Computed values

We ran r2SCAN+rVV10 on SnBi2 in C2/m and found that its formation energy is 0.07 eV per atom.

We ran DFT (r2SCAN) on Sr3Ge3Si in No. 12 and found that its formation energy is -0.55 eV per atom.

When MgNiN in No. 123 is calculated with DFT (r2SCAN), the formation energy is -0.45 eV per atom.

When Ca2AgZnN in No. 11 is calculated with DFT (r2SCAN), the formation energy is -0.55 eV per atom.

We ran DFT (r2SCAN) on BaEuAg2Te2F2 in P4mm and found that its formation energy is -2.13 eV per atom.

We ran DFT (r2SCAN) on TiNb2Si6 in C222 and found that its formation energy is -0.54 eV per atom.

When Li3VO4·6H2O in R3 is calculated with DFT (r2SCAN), the formation energy is -1.50 eV per atom.

We ran DFT (r2SCAN) on Sc5Ni4Ge4Si2 in Immm and found that its formation energy is -0.81 eV per atom.